Simulation summary

PET-MAD-S 1.6 (machine-learned potential) run on Ag1 Cu1 I4 Mg1 (space group I-4) finished: GH = 7.17 GPa, VRH Young's modulus = 18.80 GPa, max. Γ phonon freq. (computed cell) = 253.0 cm⁻¹, energy relative to the composition-weighted average of MgCu2I4 and MgAg2I4 in their I-42m forms = 1.171 meV/atom, νH = 0.310, longitudinal sound speed in the polycrystalline material = 2.342 km s⁻¹